First-principles data

gas-phase dissociative ionization e⁻ + InMe3(OH2) → InMe2(OH2) + CH3⁺ + 2 e⁻ / r2SCAN-D4//ωB97X-D3(BJ) (remark: not checked against measurements) / thermochemical threshold E$_{th}$(0 K): 12.66 eV
dissociative electron capture by gaseous RuO$_2$Br to give RuOBr⁻ and atomic oxygen / B2GP-PLYP-D3(BJ)//ωB97X-D3(BJ) (remark: not checked against measurements) / thermochemical threshold E$_{th}$(0 K): 3.04 eV
gas-phase dissociative ionization e⁻ + GaMe(nBu) → Ga(nBu)⁺ + CH3 + 2 e⁻ / PBE0-D3(BJ)//ωB97X-D3(BJ) (remark: not checked against measurements) / thermochemical threshold E$_{th}$(0 K): 8.55 eV
dissociative electron attachment to gas-phase CH$_2$FCl yielding F⁻ and CH$_2$Cl / PBE0-D3(BJ)//ωB97X-D3(BJ) (remark: not checked against measurements) / thermochemical threshold E$_{th}$(0 K): 1.34 eV
the gas-phase dissociative electron attachment e⁻ + nPrNH2 → NH2CH2CH2 + CH3⁻, parent molecule: propylamine / B2GP-PLYP-D3(BJ)//ωB97X-D3(BJ) (remark: not checked against measurements) / thermochemical threshold E$_{th}$(0 K): 3.72 eV
dissociative electron ionisation of an isolated SbCl$_3$(NH$_3$) molecule giving neutral SbCl$_2$(NH$_3$), Cl⁺ and 2 outgoing electrons / B2GP-PLYP-D3(BJ)//ωB97X-D3(BJ) (remark: not checked against measurements) / thermochemical threshold E$_{th}$(0 K): 16.30 eV
dissociative electron ionisation of an isolated IrCl₃(NH₂) molecule into IrCl₃⁺, neutral NH₂ and 2 outgoing electrons / PBE0-D3(BJ)//ωB97X-D3(BJ) (remark: not checked against measurements; a ground state's spin is unsure) / thermochemical threshold E$_{th}$(0 K): 11.97 eV
gas-phase EI fragmentation pathway Co(SiH$_3$)(CO)$_2$ + e⁻ → [Co(CO)$_2$]⁺ + SiH$_3$ + 2e⁻ / ωB97M-V//ωB97X-D3(BJ) (remark: not checked against measurements; a ground state's spin is unsure) / thermochemical threshold E$_{th}$(0 K): 8.64 eV
gas-phase dissociative electron attachment e⁻ + TiCl2(NMe2)2 → TiCl(NMe2)2⁻ + Cl / B2GP-PLYP-D3(BJ)//ωB97X-D3(BJ) (remark: not checked against measurements; a ground state's spin is unsure) / thermochemical threshold E$_{th}$(0 K): 4.31 eV
gas-phase electron-impact dissociative ionization C$_6$F$_{12}$O + e⁻ → C$_2$F$_5$⁺ + (CF$_3$)$_2$CFCO + 2e⁻, parent molecule: perfluoro(2-methyl-3-pentanone) / PBE0-D3(BJ)//ωB97X-D3(BJ) / thermochemical threshold E$_{th}$(0 K): 12.38 eV
gas-phase ion-pair formation e⁻ + SnH3(OiPr) → SnH3⁻ + OiPr⁺ (rearranged) + e⁻ / CCSD(T)//ωB97X-D3(BJ) (remark: not checked against measurements) / thermochemical threshold E$_{th}$(0 K): 7.22 eV
the gas-phase dissociative ionization e⁻ + Sb(NMe2)2 → Sb(NMe2) + NMe2⁺ + 2 e⁻ / CCSD(T)//ωB97X-D3(BJ) (remark: not checked against measurements; a ground state's spin is unsure; the ion is taken intact, though it has a lower isomer) / thermochemical threshold E$_{th}$(0 K): 11.05 eV
gas-phase electron-impact dissociative ionization TiCl(NH$_2$) + e⁻ → NH$_2$⁺ + TiCl + 2e⁻ / B2GP-PLYP-D3(BJ)//ωB97X-D3(BJ) (remark: not checked against measurements) / thermochemical threshold E$_{th}$(0 K): 15.13 eV
gas-phase EI fragmentation pathway MoCl(CO)$_4$ + e⁻ → [MoCl(CO)$_3$]⁺ + CO + 2e⁻ / PBE0-D3(BJ)//ωB97X-D3(BJ) (remark: not checked against measurements) / thermochemical threshold E$_{th}$(0 K): 9.56 eV
gas-phase dissociative ionization e⁻ + SiMe2(OSiH3) → SiMe(OSiH3) + CH3⁺ + 2 e⁻ / CCSD(T)//ωB97X-D3(BJ) (remark: not checked against measurements) / thermochemical threshold E$_{th}$(0 K): 12.08 eV
gas-phase dissociative ionization e⁻ + AlMe2(NEtMe) → AlMe2 + NEtMe⁺ (rearranged) + 2 e⁻ / CCSD(T)//ωB97X-D3(BJ) (remark: not checked against measurements) / thermochemical threshold E$_{th}$(0 K): 9.35 eV
gas-phase ion-pair formation e⁻ + toluene → CH2Ph⁺ + H⁻ + e⁻ / PBE0-D3(BJ)//ωB97X-D3(BJ) (remark: not checked against measurements) / thermochemical threshold E$_{th}$(0 K): 10.36 eV
gas-phase dissociative ionization e⁻ + Rh(MeCp)(CO)2 → Rh(MeCp)(CO)⁺ + CO + 2 e⁻ / B2GP-PLYP-D3(BJ)//ωB97X-D3(BJ) (remark: not checked against measurements) / thermochemical threshold E$_{th}$(0 K): 9.22 eV
Cl⁻ formation from gaseous GaCl$_3$(C$_2$H$_4$) by electron-induced ion-pair dissociation, leaving GaCl$_2$(C$_2$H$_4$)⁺ / PBE0-D3(BJ)//ωB97X-D3(BJ) (remark: not checked against measurements) / thermochemical threshold E$_{th}$(0 K): 7.67 eV
gas-phase ion-pair formation e⁻ + IrMe(CO)4 → IrMe(CO)3⁻ + CO⁺ + e⁻ / ωB97M-V//ωB97X-D3(BJ) (remark: not checked against measurements) / thermochemical threshold E$_{th}$(0 K): 13.86 eV
gas-phase EI fragmentation pathway IrF(CO)$_3$ + e⁻ → [IrF(CO)$_2$]⁺ + CO + 2e⁻ / ωB97M-V//ωB97X-D3(BJ) (remark: not checked against measurements) / thermochemical threshold E$_{th}$(0 K): 10.80 eV
gas-phase DEA channel CF$_3$CF$_2$CHF$_2$ + e⁻ → C$_2$F$_5$ + CHF$_2$⁻, parent molecule: 1,1,1,2,2,3,3-heptafluoropropane / r2SCAN-D4//ωB97X-D3(BJ) (remark: not checked against measurements) / thermochemical threshold E$_{th}$(0 K): 3.07 eV
gas-phase dissociative ionization e⁻ + SiH2(NHtBu)2 → SiH2(NHtBu) + NHtBu⁺ (rearranged) + 2 e⁻ / ωB97M-V//ωB97X-D3(BJ) (remark: not checked against measurements) / thermochemical threshold E$_{th}$(0 K): 9.27 eV
dissociative electron ionisation of an isolated MoS$_3$ molecule giving neutral MoS$_2$, S⁺ and 2 outgoing electrons / B2GP-PLYP-D3(BJ)//ωB97X-D3(BJ) (remark: not checked against measurements; spin-contaminated) / thermochemical threshold E$_{th}$(0 K): 15.06 eV